DFT results

Sc2O3, Mg migration by the interstitial mechanism, bixbyite, charge +2 by DFT (r2SCAN) (remark: 1 of the search's elastic bands or relaxations gave no result, which could hide a lower path; this method missed its lab check) => migration barrier (in all three dimensions) 1.61 eV
SiC, Cl migration by the interstitial mechanism, 4H, charge +1 by RPA+ on HSE06's orbitals (remark: this method missed its lab check) => migration barrier (within the (0 0 1) plane) 2.06 eV
Al2O3, diffusion of the F_O-V_O complex, corundum, 3+ charge state by RPA+ on r2SCAN's orbitals (remark: The guest and the vacancy have formal charges of one sign, so they may repel, and be kept together only by the definition; this method missed its lab check) => migration barrier (in all three dimensions) 1.59 eV
HfO2, Al migration by the vacancy mechanism, polar orthorhombic, on Hf's site, paired with a vacancy of Hf, charge -5 by hybrid DFT (HSE06) (remark: The guest and the vacancy have formal charges of one sign, so they may repel, and be kept together only by the definition; this method missed its lab check) => migration barrier (along [0 0 1]) 2.29 eV
GeO2 [P4_2/mnm], interstitial chlorine diffusion, rutile, 1- charge state by DFT (r2SCAN) (remark: In r2SCAN a form with the displaced host atom further from the guest, or the host further rearranged, lies up to 0.3 eV below the lowest compact form) => migration barrier (along [0 0 1]) 0.25 eV, upper bound on the migration barrier (in all three dimensions) 0.47 eV